First-principles data

[HSE06 on r2SCAN geometries] Si (Fd3̄m), ordered alloy formed by replacing 1 out of every 16 Si atoms with C, Si₁₅C (F4̄3m), uncharged cell, pure shear stress on (111) along [112̄], other stresses zero (remark: on a coarse k-mesh that may miss the band edges): bandgap between the highest occupied and lowest unoccupied states at the maximum of the r2SCAN stress–strain curve (zero if the guest species contributes free carriers) = 0.00 eV